Simulation summary

## AuCu4Pd5 [P4/mmm]
r2SCAN meta-GGA results
average Bader volume per Pd atom: 15.5 Å^3
average Bader volume per Cu atom: 10.9 Å^3
average Bader volume per Au atom: 17.5 Å^3

## Ca4Bi2O [P21/m]
r2SCAN+rVV10 results
average Bader volume per Ca atom: 16.0 Å^3
average Bader volume per Bi atom: 59.8 Å^3
average Bader volume per O atom: 16.7 Å^3

## Fr2AuSbCl6 [Fm-3m]
r2SCAN+rVV10 results
average Bader volume per Fr atom: 41.5 Å^3
average Bader volume per Au atom: 20.9 Å^3
average Bader volume per Sb atom: 18.5 Å^3
average Bader volume per Cl atom: 29.9 Å^3

## Ag3Al5 [Amm2]
r2SCAN meta-GGA results
average Bader volume per Ag atom: 20.3 Å^3
average Bader volume per Al atom: 14.1 Å^3

## Ca2LaRuO6 [Pc]
r2SCAN meta-GGA results
average Bader volume per Ca atom: 11.5 Å^3
average Bader volume per La atom: 18.1 Å^3
average Bader volume per Ru atom: 9.7 Å^3
average Bader volume per O atom: 13.6 Å^3

## C3HO6Tb [Pnma]
r2SCAN+rVV10 results
average Bader volume per Tb atom: 13.3 Å^3
average Bader volume per H atom: 3.8 Å^3
average Bader volume per C atom: 5.3 Å^3
average Bader volume per O atom: 14.5 Å^3

## ScPd2Bi [Fm-3m]
r2SCAN meta-GGA results
average Bader volume per Sc atom: 11.2 Å^3
average Bader volume per Pd atom: 20.5 Å^3
average Bader volume per Bi atom: 23.0 Å^3

## Ca4Ga2MgZn [R-3m]
r2SCAN meta-GGA results
average Bader volume per Ca atom: 15.6 Å^3
average Bader volume per Mg atom: 24.1 Å^3
average Bader volume per Zn atom: 32.7 Å^3
average Bader volume per Ga atom: 42.2 Å^3

## GeRhTe4 [C2/m]
r2SCAN+rVV10 results
average Bader volume per Rh atom: 17.9 Å^3
average Bader volume per Ge atom: 17.8 Å^3
average Bader volume per Te atom: 29.4 Å^3

## Al3CePd2 [P6/mmm]
r2SCAN meta-GGA results
average Bader volume per Ce atom: 20.9 Å^3
average Bader volume per Pd atom: 24.8 Å^3
average Bader volume per Al atom: 12.7 Å^3

## Y2Co12Si7 [P-6]
r2SCAN meta-GGA results
average Bader volume per Y atom: 13.4 Å^3
average Bader volume per Co atom: 12.3 Å^3
average Bader volume per Si atom: 12.0 Å^3

## Ge4Pt4Sc3 [Immm]
r2SCAN meta-GGA results
average Bader volume per Sc atom: 11.3 Å^3
average Bader volume per Pt atom: 21.5 Å^3
average Bader volume per Ge atom: 17.2 Å^3

## O7Rb2W2 [P2_1/c]
r2SCAN meta-GGA results
average Bader volume per Rb atom: 24.6 Å^3
average Bader volume per W atom: 9.1 Å^3
average Bader volume per O atom: 14.7 Å^3

## C7H6Cl4N2O2 [Cc]
r2SCAN+rVV10 results
average Bader volume per C atom: 8.4 Å^3
average Bader volume per H atom: 4.2 Å^3
average Bader volume per O atom: 16.6 Å^3
average Bader volume per N atom: 15.7 Å^3
average Bader volume per Cl atom: 29.1 Å^3

## B6CaO10 [P2_1/c]
r2SCAN meta-GGA results
average Bader volume per Ca atom: 12.5 Å^3
average Bader volume per B atom: 1.4 Å^3
average Bader volume per O atom: 15.3 Å^3

## AgBiCa [P-62m]
r2SCAN+rVV10 results
average Bader volume per Ca atom: 15.1 Å^3
average Bader volume per Ag atom: 24.5 Å^3
average Bader volume per Bi atom: 38.0 Å^3

## Cl16Hg3Tl10 [I4/m]
r2SCAN+rVV10 results
average Bader volume per Tl atom: 28.8 Å^3
average Bader volume per Hg atom: 22.1 Å^3
average Bader volume per Cl atom: 28.9 Å^3

## Mn8Mo3Si8 [Pnma]
r2SCAN meta-GGA results
average Bader volume per Mo atom: 14.7 Å^3
average Bader volume per Mn atom: 10.9 Å^3
average Bader volume per Si atom: 14.2 Å^3

## Al3CuGe2Hf3 [P-62m]
r2SCAN meta-GGA results
average Bader volume per Hf atom: 15.3 Å^3
average Bader volume per Cu atom: 22.6 Å^3
average Bader volume per Al atom: 10.0 Å^3
average Bader volume per Ge atom: 25.4 Å^3

## Au2IrSr6 [Pnnm]
r2SCAN meta-GGA results
average Bader volume per Sr atom: 31.8 Å^3
average Bader volume per Ir atom: 55.7 Å^3
average Bader volume per Au atom: 57.8 Å^3

## C4TaZr4 [I4/m]
r2SCAN meta-GGA results
average Bader volume per Zr atom: 12.7 Å^3
average Bader volume per Ta atom: 18.6 Å^3
average Bader volume per C atom: 14.2 Å^3

## RuTi2Zn [P4/mmm]
r2SCAN meta-GGA results
average Bader volume per Ti atom: 10.3 Å^3
average Bader volume per Ru atom: 20.9 Å^3
average Bader volume per Zn atom: 17.8 Å^3

## C2GeNb4Sn [P-6m2]
r2SCAN meta-GGA results
average Bader volume per Nb atom: 13.4 Å^3
average Bader volume per Sn atom: 24.1 Å^3
average Bader volume per Ge atom: 19.9 Å^3
average Bader volume per C atom: 11.6 Å^3

## C10H15CuN3O4 [P-1]
r2SCAN+rVV10 results
average Bader volume per N atom: 14.5 Å^3
average Bader volume per H atom: 6.2 Å^3
average Bader volume per Cu atom: 9.4 Å^3
average Bader volume per C atom: 8.7 Å^3
average Bader volume per O atom: 15.4 Å^3

## Cu3F12K4Li [Im-3m]
r2SCAN meta-GGA results
average Bader volume per K atom: 17.1 Å^3
average Bader volume per Li atom: 3.2 Å^3
average Bader volume per Cu atom: 7.8 Å^3
average Bader volume per F atom: 13.3 Å^3

## C6TaTi5 [C2/m]
r2SCAN meta-GGA results
average Bader volume per Ti atom: 7.8 Å^3
average Bader volume per Ta atom: 10.4 Å^3
average Bader volume per C atom: 12.4 Å^3

## AgRhSe2 [P6_3/mmc]
r2SCAN meta-GGA results
average Bader volume per Ag atom: 27.7 Å^3
average Bader volume per Rh atom: 15.4 Å^3
average Bader volume per Se atom: 23.1 Å^3

## Y2PdGa [P4/mmm]
r2SCAN meta-GGA results
average Bader volume per Y atom: 16.3 Å^3
average Bader volume per Pd atom: 27.9 Å^3
average Bader volume per Ga atom: 28.1 Å^3

## ZnSc3N2 [P63/mmc]
r2SCAN meta-GGA results
average Bader volume per Zn atom: 26.8 Å^3
average Bader volume per Sc atom: 10.1 Å^3
average Bader volume per N atom: 14.3 Å^3

## Y8PtTe4Se3 [R-3m]
r2SCAN+rVV10 results
average Bader volume per Y atom: 16.5 Å^3
average Bader volume per Pt atom: 37.4 Å^3
average Bader volume per Te atom: 40.2 Å^3
average Bader volume per Se atom: 32.8 Å^3

## C14H20O6 [P-1]
r2SCAN+rVV10 results
average Bader volume per C atom: 8.4 Å^3
average Bader volume per H atom: 6.5 Å^3
average Bader volume per O atom: 15.7 Å^3

## Fe2Rh3 [I4/mmm]
r2SCAN meta-GGA results
average Bader volume per Fe atom: 10.0 Å^3
average Bader volume per Rh atom: 16.1 Å^3